Computed values

At the PET-MAD-S 1.6 (machine-learned potential) level, magnesium copper titanium telluride (MgCu2TiTe4) (space group I-4, no. 82) (remark: without LO-TO splitting) shows a maximum zone-center phonon frequency (no LO-TO splitting) of 267 cm-1.
At the PBE0@PBE level, zirconium oxide (ZrO2) (space group Pca21, no. 29) (-1.5% biaxial strain in the (001) plane) shows a theoretical band-gap energy of 6.66 eV. In experiments on ZrO2 (phase not stated), the band gap is 5.8 eV (gate oxide).
At the PBEsol level, B2 PdCu (space group Pm-3m) shows a mean Fermi speed of 3.663 10⁵ m/s.
According to rev-vdW-DF2, Mo3ReS8 (space group Pmm2) (-3% biaxial strain in the (010) plane, other dimensions held) has a mean density of states in a window of roughly ±0.4 eV centred on E_F of 0.226 states/eV per atom, an E_strained − E_unstrained of 25.62 meV/atom and a direction-averaged in-plane stress σ_ip (positive for tension) of -8.041 GPa.
According to LDA, 27R-SiC (+3% biaxial strain in the (0001) plane, other dimensions held) has a hole effective mass m_h* harmonically averaged over directions of 0.539 m0. As measured, unstrained SiC (4H, P63mc) has a hole mass of 1 m_e (300 K).
At the r2SCAN level, barium bismuth niobium oxide (Ba2BiNbO6) (space group P4/mmm, no. 123) (at 12 GPa) (remark: doubtful) shows a mean density of states in a window of roughly ±0.2 eV centred on E_F of 0.131 states/eV per atom.
According to HSEsol, LiNiP2O7 (space group C2, no. 5) (+1.6% biaxial strain in the (100) plane, other dimensions held) has a highest spin moment of any atom of 0.993 Bohr magnetons.
According to SevenNet-0 (machine-learned potential), KAgH2O2 (space group Pma2, no. 28) has a compression modulus of 25 GPa.
At the HSE06 level, SnGeS2 (space group P1, no. 1) (remark: doubtful: it includes the strain energy of another functional's geometry) shows an energy relative to the ordered Pmn21 structure of -4.678 meV/atom.
According to PBEsol, lead titanium tin oxide (Pb2TiSnO6) (space group P4/mmm, no. 123) (remark: doubtful: it includes the strain energy of another functional's geometry) has a formation energy per atom of -1.89 eV atom⁻¹.
According to r2SCAN, HgMg3S2Se2 (space group P3m1) has a volume per atom of 25.4 Å³/atom.
According to r2SCAN, Zn2V3CoO8 (space group Cmc21) has a net magnetization of 0.13 μB/atom.